Calculated properties

Calculations on BaIr3Sn2 (No. 191) with DFT-r2SCAN yield a lightness in the CIE L*a*b* color space of 82, a color coordinate a* of -1, a b* (CIELAB color) of 15 and a CIE 1976 a,b chroma of 15.

With DFT-r2SCAN, we obtain for Ta3W4Mo2 (P-3m1) a lightness in the CIE L*a*b* color space of 80, a color coordinate a* of 2, a b* (CIELAB color) of 2 and a CIE 1976 a,b chroma of 3.